C6Al2Cl10N2S4 (space group P-1, #2), under uniaxial strain of +1% in the [001] direction
functional: r²SCAN+D4
remark: doubtful
hole effective mass mh* harmonically averaged over directions: 3.192 mₑ

Li2ZnGeS4 (space group I-42m, #121)
functional: r2SCAN
remark: doubtful
hole effective mass mh* harmonically averaged over directions: 1.379 mₑ

Ca2SeF2 (space group P-3m1)
functional: LDA
remark: doubtful
hole effective mass mh* harmonically averaged over directions: 0.815 mₑ

tetragonal KNbO3, under biaxial strain of -1% in the (110) plane
functional: r2SCAN
remark: doubtful
hole effective mass mh* harmonically averaged over directions: 1.477 mₑ

ScAl5B2N8 (space group P3m1, #156)
functional: LAK
hole effective mass mh* harmonically averaged over directions: 1.215 mₑ

GaAl5SbAs5 (space group Pmm2, #25)
functional: PBEsol+D3(BJ)
remark: doubtful
hole effective mass mh* harmonically averaged over directions: 0.222 mₑ

LiLa2AgO2S2 (space group P-4m2, #115)
functional: PBEsol
hole effective mass mh* harmonically averaged over directions: 0.617 mₑ
polycrystalline shear modulus in the Voigt-Reuss-Hill approximation: 40.39 GPa
VRH Young's modulus: 103.2 GPa
stiffness matrix element C11: 158.6 GPa
stiffness matrix element C12: 45.53 GPa

AgCuAl2S4 (space group I-42m, #121), at p = 20 GPa
functional: SOGGA
hole effective mass mh* harmonically averaged over directions: 0.517 mₑ

Rb4F3Br (space group Pmmm, #47), in the Cs4F3Br lattice
functional: HSE06
remark: doubtful
hole effective mass mh* harmonically averaged over directions: 2.265 mₑ

Zn3SSeTe (space group Imm2), +1.5% uniaxial strain along [010]
functional: vdW-DF
hole effective mass mh* harmonically averaged over directions: 0.280 mₑ

Ga4AlAs5 (space group I-4, #82), under biaxial strain of +1% in the (001) plane
functional: r2SCAN
hole effective mass mh* harmonically averaged over directions: 0.151 mₑ
strain energy: 1.621 meV per atom
direction-averaged in-plane stress σip (positive for tension): 1.199 GPa

C10H10Cl2HgN6O2 (space group P-1, #2), at p = 6 GPa
functional: SCAN+rVV10
hole effective mass mh* harmonically averaged over directions: 1.360 mₑ

GaSCl (space group Amm2, #38), under biaxial strain of +0.75% in the (001) plane
functional: r²SCAN+D4
hole effective mass mh* harmonically averaged over directions: 1.719 mₑ
strain energy: 0.497 meV per atom
direction-averaged in-plane stress σip (positive for tension): 0.578 GPa

C6H21AlN3P (space group Cc)
functional: LDA
remark: doubtful
hole effective mass mh* harmonically averaged over directions: 4.846 mₑ

Si2CN4 (space group Aea2, #41), under biaxial strain of -4.5% in the (010) plane
functional: GFN1-xTB (tight binding)
hole effective mass mh* harmonically averaged over directions: 2.443 mₑ
strain energy: 31.34 meV per atom
direction-averaged in-plane stress σip (positive for tension): -7.762 GPa

KNaCdSnS4 (space group I-4, #82)
functional: PBEsol
hole effective mass mh* harmonically averaged over directions: 0.839 mₑ